scheelite-type lutetium vanadate, lutetium-on-vanadium antisite by r2SCAN with HSE06 band edges => no. of unpaired electrons for defect charge +4 2, no. of unpaired electrons for defect charge +3 1, no. of unpaired electrons for defect charge 0 2, no. of unpaired electrons for defect charge -1 1, no. of unpaired electrons for defect charge -2 0.00
Pt2CrSe6 (space group C2/m) by r2SCAN+rVV10 => density of states at the Fermi level with spin-orbit coupling 0.36 per eV per atom
rhombohedral indium sesquioxide, oxygen-site fluorine, at the chemical potential limit most favorable to the defect by r2SCAN with HSE06 band edges (remark: Its formation energy is below zero at every Fermi level, so either the crystal takes up this defect in bulk, or a competing phase that would limit it isn't listed) => formation energy (charge +1, Fermi level at VBM) -2.87 eV, formation energy (charge 0, Fermi level at VBM) -0.14 eV
(20-1)-oriented Ca2FeN2 surface (space group C2/m), outermost layer Ca, subsurface CaN2, from the bulk band edges by HSE06 => VBM depth below vacuum 2.66 eV
(10-11)-oriented Zr5AgSb3 surface (space group P63/mcm), outermost layer a half layer of Ag, subsurface Zr by r²SCAN => isotropic part of the surface stress tensor (positive for tension) 2.3 N/m
(131)-oriented LaY5Sb6 surface (space group C2/m), outermost layer LaY5Sb6, subsurface LaY5Sb6 by r2SCAN+rVV10 => electron work function 4.06 eV
BaPdTeO6 (space group P312), barium-on-palladium antisite by r2SCAN with HSE06 band edges (remark: further charges may be stable) => no. of unpaired electrons for defect charge -1 1, no. of unpaired electrons for defect charge -2 0.00
(010)-oriented La2NiRh2 surface (space group Cmce), outermost layer La, subsurface Rh by r²SCAN => surface energy σ 1.15 J/m^2